Formula & Space group & Case & Theory & Remark & Result \\
\hline
ZrGe$_{2}$O$_{6}$ & P$\bar{3}$1m & (10$\bar{1}$1) face, slab thickness = 12.4 Å & HSEsol & - & ionisation energy 8.3 eV \\
LaAuN & P4/nmm & neutral Au vacancy, 24-atom cell, from the pure elements & DFT-LDA & doubtful: it includes the strain energy of another functional's geometry & formation enthalpy 0.9 eV \\
Ga$_{6}$P$_{3}$AsSb$_{2}$ & P3m1 & Ge-for-Sb substitution (site 2 of 2), on 1 of 6 sublattice sites & HSE06 hybrid DFT & doubtful & total magnetization of the cell 0.000 μ_B; maximum spin magnetic moment on a single atom 0.002 μ_B \\
Ta2Mn3Si & P63/mmc & - & DFT (PBEsol) & - & incompressibility 256 GPa \\
BaScAsO$_{5}$ & C2/c & neutral native Ba interstitial, 32-atom supercell, referenced to the pure elements & r2SCAN meta-GGA & - & formation enthalpy 0.7 eV \\
La$_{3}$YTe$_{4}$O$_{4}$ & C2 & - & SevenNet-0 (machine-learned potential) & - & S-wave velocity of the polycrystalline material 2.130 km s⁻¹; Debye temperature from elastic wave velocities 249.5 K \\
LaAg$_{2}$Si$_{2}$ & I4/mmm & Ga-for-Si substitution, on 1 of 10 sublattice sites & HSE06 hybrid DFT & - & mean density of states in a window of roughly ±0.4 eV centred on E$_{F}$ 0.236 states/eV per atom \\
BeCd$_{3}$S$_{2}$Te$_{2}$ & R3m & (11$\bar{2}$0) face, slab thickness = 6.3 Å & HSE06 hybrid DFT & - & calculated band-gap energy 2.5 eV \\